ωB97M-V/SMD//B3LYP-D4 with 12 explicit outer waters run on aqueous [Ru(C7H6N2)(OH)(H2O)4]²⁺, octahedral, doublet, ligand bound by 1 ring N, protonated at ring N; ligand, in any protonation state: benzimidazole finished: total IAO charge on the outer water molecules = 0.56 e
ωB97M-V/SMD//B3LYP-D4 with 12 explicit outer waters run on aqueous [YF(OH)(H₂O)₆]⁺ ion, triangular dodecahedral, 2S+1 = 1 finished: total IAO charge on the outer water molecules = 0.23 e